## Cd2SI2 (P3m1, no. 156)
r²SCAN+D3 results
density: 5.38 g/cm³
energy above competing phases: 95 meV/atom

## Ag2ReCl6 (R-3)
a test of r²SCAN+rVV10's magnetic order (no splitting calculated) results
mean altermagnetic splitting in HSE06: 0.000 eV

## Ca2Mn3O8 (R-3m, no. 166)
r2SCAN results
energy of formation: -2.48 eV per atom

## Li2AuSb (F-43m, no. 216)
r²SCAN+rVV10 results
density: 7.96 g/cm³
cohesive energy: 3.02 eV/atom
states at Fermi level: 0.05 per eV per atom